Computed values

Calculations on B6Sb (R-3m) with optB88-vdW yield a cell volume per atom of 10.4 A^3/atom. Calculations on HfZrO2Se2 (Pmm2) with PBEsol yield a lowest ω_opt(Γ) (< 0 if imaginary) of 53.84 cm^-1.